Simulation summary

According to PET-OMat-S (machine-learned potential), Ti2MnRh2PdGa2 (space group P-4m2, no. 115) has a ΔH_f of -0.7 eV atom⁻¹.

According to GGA-PBEsol, Mn6CN2 (space group P-31m, no. 162) has a ΔH_f of -0.3 eV atom⁻¹.

At the r²SCAN level, PbPtO4 (space group P2/m) shows a ΔH_f of -0.8 eV atom⁻¹.

At the MACE-MPA-0 (machine-learned potential) level, Mg3La4Sn (space group R-3m, no. 166) shows a ΔH_f of -0.3 eV atom⁻¹.

According to GGA-PBEsol, SrTiPb2O6 (space group F-43m, no. 216) has a ΔH_f of -2.1 eV atom⁻¹.

According to RPA@r2SCAN, TiPdNiGa (space group F-43m, no. 216) has a ΔH_f of -0.6 eV atom⁻¹.

According to GGA-PBEsol, IrPt4Ag3 (space group P3m1, no. 156) has a ΔH_f of 0.1 eV atom⁻¹.

According to GGA-PBEsol, Mg2Fe3Ge (space group R-3m, no. 166) has a ΔH_f of -0.1 eV atom⁻¹.

According to LAK, Sc4PdAg3 (space group P4/mmm, no. 123) (remark: doubtful: it includes the strain energy of another functional's geometry) has a ΔH_f of -0.3 eV atom⁻¹.

According to TM, In4SnC2S (space group P-6m2) has a ΔH_f of 0.4 eV atom⁻¹.

According to GGA-PBEsol, Sr2CaRuO6 (space group I4/m) has a ΔH_f of -2.3 eV atom⁻¹.

At the DFT-LDA level, Y2TiCu6 (space group P6/mmm, no. 191) (remark: doubtful: it includes the strain energy of another functional's geometry) shows a ΔH_f of -0.1 eV atom⁻¹.